DFT results

Within r²SCANh, Bi2Ga4O9 (Pbam) is found to have a ΔHf of -1.85 eV per atom. NbO(SeO3)F (P1, No. 1) was studied in r²SCAN+rVV10, where its ΔHf equals -2.08 eV per atom. ruthenium silicide (RuSi3) (P1, No. 1) was studied in r²SCAN, where its ΔHf equals -0.33 eV per atom. Within r²SCAN, GdCo (I41/amd) is found to have a ΔHf of -0.05 eV per atom.